Calculated properties

Task: estimate the r2SCAN result for CrWCu8 (P2/m) (remark: doubtful: the cell and its end members may not have kept one structure).
Answer: enthalpy of mixing ΔH_mix from the R-3m end members WCu4 and CrCu4 -13.10 meV atom⁻¹